DFT results

At the PET-OMat-S (machine-learned potential) level, diamond (C) (-0.8% biaxial strain parallel to (001)) shows an E_strain of 2.688 meV per atom and a mean in-plane stress (negative in compression) of -9.316 GPa.